Computed values

trigonal MnCoGe (manganese cobalt germanide) in P31m, V_{Co}⁰, 27-atom cell by vdW-DF2 → electronic DOS in a window of about ±0.4 eV centered on the Fermi energy 0.746 states/eV per atom, spin polarization near the Fermi level -18.90 %, total spin moment per cell 31.65 μ_B, highest spin moment of any atom 2.990 μ_B
orthorhombic W₃NbS₂Se₆ in Imm2, V_{Se}⁰ (site 3 of 3), 24-atom cell by r²SCAN → electronic DOS in a window of about ±0.4 eV centered on the Fermi energy 0.375 states/eV per atom
orthorhombic magnesium metasilicate perovskite, Br_{O} (4-fold site), 1 in 24 by r²SCAN → ΔE_sub 11.65 eV
Ti2GaC MAX phase in P63/mmc, (11-20) surface, 4.6 Å film by r2SCAN+SOC (remark: doubtful: it includes the strain energy of another functional's geometry) → γ_surf 2.50 J m-2
HgTe in P3221, Na substituting for Hg, 1 in 12 by BEEF-vdW → ΔE_sub -0.74 eV
Cu2SnBr6, neutral Br vacancy in a sheet, 36-atom cell by r2SCAN+D3(BJ) → total spin moment per cell 0.999 μ_B, highest spin moment of any atom 0.159 μ_B
rhombohedral Al₃Ga₅N₄P₄ in R3m, Oᵢ⁰, 48-atom cell, from the pure elements by TM (remark: doubtful: it includes the strain energy of another functional's geometry) → formation energy -2.31 eV
(112̄0)-oriented rhombohedral Ti₂Zr₂CN₃ surface in R3m, 6.3 Å film by r²SCAN → work function Φ 3.02 eV
triclinic La-Cu-Zn compound LaCu₂Zn₁₀ in P1̄, V_{Cu}⁰, 26-atom cell, from the pure elements by r²SCAN → formation energy 1.14 eV
monoclinic Sr-Li-In compound Sr₃LiIn₂ in P2/m by HSE → calculated band gap E_g 0.00 eV
tetragonal Ni-Rh-Al compound Ni₂RhAl₄ in I4/mmm by r²SCAN → average volume per atom 13.7 Å³/atom
orthorhombic Au-Ag-Cu compound AuAgCu₂ in Pmmm, V_{Cu}⁰, 32-atom cell by r2SCAN+SOC → electronic DOS in a window of about ±0.4 eV centered on the Fermi energy 0.267 states/eV per atom
tetragonal AgHg₂InTe₄ (silver mercury indium telluride) in I4̄2m, Al_{Hg}, 1 in 8 by DFT-LDA (remark: doubtful: it includes the strain energy of another functional's geometry) → ΔE_sub -0.18 eV
(0 1 0)-oriented monoclinic Ta-Nb-Ni-Al compound TaNbNi₂Al₄ surface in Cm, 5.6 Å film by HSE → calculated band gap E_g 0.00 eV
haydeeite (MgH₆Cu₃O₆Cl₂) by HSE (remark: doubtful) → calculated widest band gap in the vicinity of the Fermi level 3.789 eV
cubic PdGeTe in P2₁3, Pd_{Te}⁰, 24-atom cell by DFT-LDA → electronic DOS in a window of about ±0.4 eV centered on the Fermi energy 0.414 states/eV per atom